Computed values

With r2SCAN on HSE06 geometries, we obtain for the S_N-Zn_Al associate in AlN (charge +1, spin 1/2, about Cs symmetry, nucleus: Al with 4 N at 1.89 Å, 2.87 Å from the atom with the most spin) a ²⁷Al CQ of 1.19 MHz and a net unpaired spin inside the atomic Voronoi polyhedron of -0.003 electrons. Calculations on La on Al's site next to Zr on Al's site in alpha-Al2O3 [R-3c] (charge +2, spin 1/2, about C1 symmetry, nucleus: Al with 6 O at 1.78 to 2.03 Å, 1.97 Å from the atom with the most spin) with PBEsol on HSE06 geometries yield a ²⁷Al CQ of 5.32 MHz and a net unpaired spin inside the atomic Voronoi polyhedron of -0.005 electrons.